Simulation summary

Within RPBE//rev-vdW-DF2, H loss from adsorbed SiHCl<sub>3</sub> to give SiCl<sub>3</sub>* and H* on the Ni/Si termination of NiSi(111) after preadsorption of 2.6 PF<sub>3</sub>/nm² (surface cell area 1.16 nm²) (remark: the reactant is unbound in this method, so this means little) is found to have an energy barrier for the surface reaction from the adsorbed initial state of 1.46 eV.
Within r2SCAN+rVV10, the etch step (*O)3SiF + HF(g) → (*O)2SiF2 + *OH (HF breaking the Si-O back bond, with a neighbouring group of the surface as the proton's relay) on amorphous SiO<sub>2</sub> surface with 1.4 free OH/nm² (reacting Si: initial d(Si-F) = 1.58 Å, d(Si-O) = 1.63, 1.63, 1.65 Å, 1.63 Å bond broken, 1.45 nm² supercell) (remark: this method missed its lab check on barriers; one patch of a glass that a learned potential made; one site of one small amorphous model; other bonds change too; the surface is metastable, as it has a lower form) is found to have an activation energy from the adsorbed state of 1.67 eV, an energy of the transition state with respect to the infinitely separated reactants of 1.04 eV and an E<sub>a</sub> (reverse) of 2.36 eV.
Within rev-vdW-DF2, decomposition of Zn(Me-amd)(C<sub>2</sub>H<sub>5</sub>)* to Zn(Me-amd)* + C<sub>2</sub>H<sub>5</sub>* on nickel (111) (Me-amd: N,N'-dimethylacetamidinate) (remark: this method missed its lab check; only an estimate, as no saddle converged) is found to have an energy barrier for the surface reaction from the adsorbed initial state of 0.57 eV and an apparent activation barrier, referenced to the gas-phase reactant of -1.96 eV.
The recoil ejection of F from the surface of rearranged form of fluorinated β-Ga2O3(010), with terminal F and bridging F (one trajectory, outermost F atom with 1 F-Ga bond to the surface given 6.078 eV at 25° from the outward surface normal, random unshadowed azimuth, cell area 1.37 nm², T = 0 K) was studied in r2SCAN molecular dynamics, where its perpendicular kinetic energy E<sub>⊥</sub> of F at 8.54 fs equals 3.14 eV, its perpendicular kinetic energy E<sub>⊥</sub> of F at 17.94 fs equals 1.55 eV, its perpendicular kinetic energy E<sub>⊥</sub> of F at 35.38 fs equals 0.64 eV and its perpendicular kinetic energy E<sub>⊥</sub> of F at 58.34 fs equals 0.35 eV.
Within RPBE ΔSCF on r2SCAN+rVV10 geometries, a C atom (in C9H17N2Zr; bonded to H, 2 C and Zr; one of 5 alike) of reacted ZrCp(NMe2)3 (split into C9H17N2Zr (on Si and Ti) and C2H6N (on Ti)) on clean (001)-oriented C54 TiSi<sub>2</sub> surface (0.64 nm⁻² coverage) (remark: its lab check passed, but had no case like this; the thin slab distorts; the surface is metastable, as it has a lower form; other products may be lower; a charge-transfer final state, so the main line may lie higher) is found to have a C 1s binding energy (referenced to the Fermi level, calibrated to one measured line) of 284.84 eV.
A Zn atom (bonded to 4 O; 3.07 Å from the defect) at interstitial H (charge -1; as H on metal; nearest metals Zn at 1.6 Å, Ga at 2.2 Å, Ga at 2.6 Å, Ga at 3.0 Å and Zn at 3.1 Å) in amorphous In-Ga-Zn oxide (In:Ga:Zn = 1:1:4) was studied in DFT (r2SCAN) (remark: such values missed their lab check; a learned potential made the glass; usually not the lowest form at this charge; includes a lasting rearrangement of the glass), where its electric quadrupole interaction constant C_Q(⁶⁷Zn) equals 19.5 MHz and its electric field gradient asymmetry parameter equals 0.47.
The reaction Ti(NH3)* + NH3(g) → Ti(NH3)2* at a top Ti atom (originally bonded to 4 O and 2 F) on fluorinated anatase TiO2(101), with 10.3 F per nm² (1.16 nm² cell) was studied in HSE06-D3(BJ)//r2SCAN+rVV10 (remark: not checked against measurements; a state may be metastable), where its reaction energy ΔE for taking up the ligand equals -0.67 eV.
Zr on Si's site in HfSiO4 [I41/amd] was studied in DFT (r2SCAN) (remark: this charge state isn't settled), where its d<sub>min</sub>(Zr–O), q = +3 equals 1.91 Å, its Zr dopant offset from the lattice site at q = +3 equals 1.36 Å, its d<sub>min</sub>(Zr–O), q = 0 equals 1.90 Å, its Zr dopant offset from the lattice site at q = 0 equals 0.00 Å, its d<sub>min</sub>(Zr–O), q = -2 equals 1.92 Å and its Zr dopant offset from the lattice site at q = -2 equals 0.40 Å.
Within r2SCAN on HSE06 geometries, antisite boron on the nitrogen sublattice adjacent to antisite boron on the nitrogen sublattice (B<sub>N</sub>–B<sub>N</sub>) in hexagonal boron nitride (at the measured lattice, charge -1, spin 1/2, about Cs symmetry, nucleus: B with 2 N at 1.43 to 1.44 Å and 1 B at 1.60 Å, 1.6 Å from the atom with the most spin, mean of 2 alike) (remark: in a test radical the isotropic part was over 25% off the all-electron value) is found to have an isotropic ¹¹B hyperfine coupling constant of 15.4 MHz and an axial part b of the boron-11 hyperfine tensor (where A∥ = a + 2b) of 5.59 MHz.
Within DFT (r2SCAN), rock salt GaN with Cr on 25% of the cation sites (stress-free, one quasi-random Ga36Cr12N48 cell) (remark: the same calculation in r2SCAN+rVV10 missed its lab check; a structure has almost no gap, so the k-mesh may be too coarse; an electronic state is unsure) is found to have a total energy relative to the wurtzite structure of 409.7 meV per formula unit.
Within r2SCAN molecular dynamics, the recoil ejection of GaF from the surface of initially bare amorphous InGaZnO4, then modified (O replaced by 2 F: 3.4 per nm²) (kick along the outward normal to the group GaF as a whole with ligands that it shared with its neighbours, which has 2 Ga-O, 2 Ga-F and 1 F-Zn bonds to the surface and whose Ga lies 1.52 Å below the highest atom, 1.16 nm² cell at 0 K, one trajectory after a recoil of 14.89 eV, the departing fragment being the kicked atoms with any ligands that hung on them, less any that have broken away) (remark: a learned potential made the glass) is found to have a sphere-integrated spin magnetization of the escaping fragment at 9.38 fs of 0.00 μB, a sphere-integrated spin magnetization of the escaping fragment at 20.16 fs of 0.00 μB, a sphere-integrated spin magnetization of the escaping fragment at 32.39 fs of 0.00 μB, a sphere-integrated spin magnetization of the escaping fragment at 45.83 fs of 0.00 μB, a sphere-integrated spin magnetization of the escaping fragment at 61.88 fs of 0.00 μB and a sphere-integrated spin magnetization of the escaping fragment at 83.93 fs of 0.00 μB.
Within HSE06-D3//r2SCAN+rVV10, MoF<sub>6</sub> on a GaN(0001) slab with OH on three out of four top Ga atoms and H<sub>2</sub>O on the others (coverage 0.95 per nm², reacted: MoOF6 (with O from the surface, on Ga)) (remark: not checked against measurements; the slab has an unscreened polarization field; the surface is metastable, as it has a lower form; other products may be lower) is found to have a reactive adsorption energy from the gas (negative if exothermic) of -2.15 eV.
a V_O–N complex near the a-Al<sub>2</sub>O<sub>3</sub>/1L-MoS<sub>2</sub> interface (within non-crystalline Al<sub>2</sub>O<sub>3</sub>, 1.5 Å from interface no. 1) was studied in HISS (remark: one site in one model; includes a wider rearrangement of the stack; its depth differs with its charge; the same calculation in HSE06 missed its lab check), where its CTL (+1/0) referenced to the VBM of single-layer MoS<sub>2</sub> equals 1.01 eV.
Ti replacing Hf in the TiN(001)/m-HfO<sub>2</sub>(010)/TiN(001) stack with 7.5 additional O per square nanometre (N = 9.4×10¹³ cm⁻², m-HfO<sub>2</sub> site coordinated to 7 O, 10.7 Å from the electrode's outermost plane at interface 2) was studied in hybrid DFT (HSE06) (remark: one site in one model), where its defect charge state in electronic equilibrium with the electrode equals 0.00 e, its number of electrons transferred from the defect to the electrode (Bader) equals -0.01, its closest-neighbor bond length of the Ti atom, to O equals 1.840 Å and its titanium Bader charge equals 2.43 e.
Within ωB97M-V/SMD//B3LYP-D4, aqueous Si-Ge scission with F⁻ as the etching species (Si(GeH<sub>3</sub>)(OH)<sub>2</sub>-GeH<sub>3</sub> cluster for SiGe) (cluster-continuum, 1 added explicit waters, etchant at 1 M, addition–elimination via an adduct) (remark: this method missed its lab check; with so few waters the separated reactants lie too high, so the etchant seems too reactive) is found to have a product complex (PC) electronic energy relative to infinitely separated reactants of -136.2 kJ/mol.
aluminum interstitial embedded in the layer of an unsupported 2H-WS<sub>2</sub> monolayer was studied in hybrid DFT (HSE06) (remark: a further charge may be stable), where its charge state with the lowest formation energy at midgap E<sub>F</sub> equals 0.00 e, its upper end of the range of stable charges equals 0.00 e and its lowest stable charge state equals -1 e.
The reaction Ni(py)* + pyridine(g) → Ni(py)2* (py = pyridine) at a top Ni atom (originally bonded to 5 F) on NiF2(110) (1.20 nm² cell) was studied in rev-vdW-DF2//r2SCAN+rVV10 (remark: not checked against measurements; a state may be metastable; its electronic state is in doubt), where its reaction energy ΔE for taking up the ligand equals -0.50 eV.
the reaction CH3OH* → CH2OH* + H* on Al-terminated D023-ZrAl3(110) was studied in r2SCAN+rVV10//rev-vdW-DF2 (remark: not checked against measurements), where its energy of reaction with all species adsorbed separately equals -0.13 eV.
Rh(Me-amd)(CO)2 adsorbed on Rh(111) precovered with 5.7 NH per nm² (1.57 nm² cell, Me-amd: N,N'-dimethylacetamidinate) was studied in r2SCAN+rVV10//rev-vdW-DF2 (remark: the same calculation in rev-vdW-DF2 missed its lab check on clean surfaces; a ligand is bound by another atom than usual; the slab's lower magnetic state isn't used), where its ΔΔE_ads vs. clean surface (positive = weaker binding) equals 1.37 eV.
An In atom (with a share of the trapped electrons; neighbours O at 2.15, 2.17, 2.24 and 2.49 Å; nearest metal Zn at 2.72 Å; 3.1 Å from the defect) at interstitial H (charge -1; as a hydroxyl; nearest metals Zn at 2.4 Å, Zn at 2.4 Å, In at 2.6 Å, In at 2.7 Å and Ga at 3.1 Å) in amorphous In-Ga-Zn oxide (In:Ga:Zn = 5:1:6) was studied in HSE06 ΔSCF on r2SCAN geometries (remark: not checked against measurements; a learned potential made the glass; it may ionize in a larger cell; metals trap two of the electrons, and in HSE06 such forms are almost never as stable as charge +1; without the cell's charged background, about 0.2 eV higher per unit of positive charge), where its In 3d binding energy relative to the average for indium in the defect-free film equals -0.62 eV.
the oxidation of the Si–C bond in Si(OH)<sub>2</sub>F-CH<sub>3</sub> (a cluster model of a low-k organosilicate dielectric) by aqueous H<sub>2</sub>O<sub>2</sub> (microsolvated by 3 additional H2O, c(etchant) = 1 mol/L, oxidation in multiple steps) was studied in r2SCAN-D4/SMD//B3LYP-D4 (remark: this method missed its lab check; the change with temperature is unreliable), where its log10 of the Eyring rate constant per bond (s⁻¹) at 80 °C and 1 M etchant equals -4.2.
the gas-phase loss of neutral pyridine from LaCl<sub>3</sub>(py) on electron-impact ionization, giving LaCl<sub>3</sub>⁺ and 2 outgoing electrons (py: pyridine) was studied in B2GP-PLYP-D3(BJ)//ωB97X-D3(BJ) (remark: not checked against measurements), where its thermodynamic threshold (T = 0 K) equals 11.63 eV.
Within rev-vdW-DF2//r2SCAN+rVV10, the removal of one surface atom as H2O(g) on initially clean α-MoO<sub>3</sub>(010) surface after adsorption of 5.4 HBr molecules per nm² (1.29 nm² surface cell) (remark: not checked against measurements; a rebuilt layer, which a real surface needn't reach; an upper bound; the slab may be too thin) is found to have an energy cost of removal at the easiest site found, with any ligands abstracted from the surface of 1.57 eV.
beryllium-doped ZrO<sub>2</sub> in the polar Pca2_1 phase, Be on 3.12% of cation sites with compensating V_O on 1.56% of O sites (film orientation (001), biaxial strain -2%, one Zr<sub>31</sub>BeO<sub>63</sub> SQS, switching path: uniform, via Pbcm, oxygen through the cation planes) was studied in r2SCAN+rVV10, where its V<sub>TS</sub> per cation equals 32.66 Å³ and its calculated VBM–CBM gap (at the transition state) equals 3.59 eV.